r²SCANh predicts that ordered Hf0.875Ti0.125O2 [No. 2] (remark: without LO-TO splitting) has a maximum zone-center phonon frequency (no LO-TO splitting) of 804 cm⁻¹.
r2SCAN meta-GGA predicts that HgCd2Te3 [No. 9] (remark: without LO-TO splitting) has a maximum zone-center phonon frequency (no LO-TO splitting) of 150 cm⁻¹.
r2SCAN meta-GGA predicts that Mg2TaN3 [No. 36] (remark: without LO-TO splitting) has a maximum zone-center phonon frequency (no LO-TO splitting) of 860 cm⁻¹.
r2SCAN meta-GGA gives Cs2SiB4O9 [No. 5] (remark: without LO-TO splitting) a maximum zone-center phonon frequency (no LO-TO splitting) of 1410 cm⁻¹.
r²SCAN+U+rVV10 predicts that gallium(III) molybdate [No. 60] (remark: without LO-TO splitting) has a maximum zone-center phonon frequency (no LO-TO splitting) of 1030 cm⁻¹.
r2SCAN meta-GGA predicts that melilite-type Ca2BeSi2O7 (remark: without LO-TO splitting) has a maximum zone-center phonon frequency (no LO-TO splitting) of 1015 cm⁻¹.
r²SCANh gives orthorhombic perovskite calcium hafnium oxide (remark: without LO-TO splitting) a maximum zone-center phonon frequency (no LO-TO splitting) of 803 cm⁻¹.
HSE06 hybrid DFT gives La3Si6N11 [P4bm] (remark: without LO-TO splitting) a maximum zone-center phonon frequency (no LO-TO splitting) of 1156 cm⁻¹.
r²SCANh predicts that SrTi5O11 [P21/c] (remark: without LO-TO splitting) has a maximum zone-center phonon frequency (no LO-TO splitting) of 873 cm⁻¹.
r²SCAN+rVV10 predicts that ordered GeSe0.875S0.125 [No. 2] (remark: without LO-TO splitting) has a maximum zone-center phonon frequency (no LO-TO splitting) of 286 cm⁻¹.
r²SCAN+U predicts that LiNiCoF6 [P42nm] (remark: without LO-TO splitting) has a maximum zone-center phonon frequency (no LO-TO splitting) of 570 cm⁻¹.
HSEsol predicts that ordered Hg0.25Zn0.75Se [No. 31] (remark: without LO-TO splitting) has a maximum zone-center phonon frequency (no LO-TO splitting) of 228 cm⁻¹.
HSE06 hybrid DFT gives barium metatantalate [No. 55] (remark: without LO-TO splitting) a maximum zone-center phonon frequency (no LO-TO splitting) of 854 cm⁻¹.
HSE06 hybrid DFT predicts that Ca2MoO4 [No. 55] (remark: without LO-TO splitting) has a maximum zone-center phonon frequency (no LO-TO splitting) of 676 cm⁻¹.
r²SCANh predicts that Ba4Ta2O9 [P-6] (remark: without LO-TO splitting) has a maximum zone-center phonon frequency (no LO-TO splitting) of 825 cm⁻¹.
r2SCAN meta-GGA gives GeS2 [I-42d] (remark: without LO-TO splitting) a maximum zone-center phonon frequency (no LO-TO splitting) of 404 cm⁻¹.